First-principles data

α-cristobalite SiO2(101) with 4.9 single Si-OH groups per nm², reaction O-Mn(iPr-amd)* + NH3 → O-Mn(NH2)* + HiPr-amd (co-reactant's ligand exchange; following O-H* + Mn(iPr-amd)2 → O-Mn(iPr-amd)* + HiPr-amd; the grafted Mn is bonded to one O and one OH of the surface; iPr-amd = N,N'-diisopropylacetamidinato), 1.63 nm² surface cell | HSE06-D3(BJ)//r2SCAN+rVV10 (remark: not checked against measurements; other bonds change too) | reaction energy (from the separated reactants to the separated products) 0.00 eV